Computed values

At the r²SCAN level, a BFe<sub>2</sub>(1 0 1) slab in I4/mcm, no. 140 (thickness t = 4.8 Å) (remark: doubtful: it includes the strain energy of another functional's geometry) shows a surface energy of 2.62 J/m2.
At the GGA-PBEsol level, an AuIrSn<sub>2</sub>Zr<sub>2</sub>(11-20) slab in R3m, no. 160 (thickness t = 9.0 Å) shows a work function of 4.20 eV.
At the GGA-PBEsol level, an As<sub>2</sub>MgSn(11-20) slab in R3m, no. 160 (thickness t = 4.3 Å) shows an electron affinity of 4.18 eV.
According to GGA-PBE, a N<sub>5</sub>Ti<sub>4</sub>Zr(0 0 1) slab in Immm, no. 71 (thickness t = 7.6 Å) has a work function of 3.01 eV.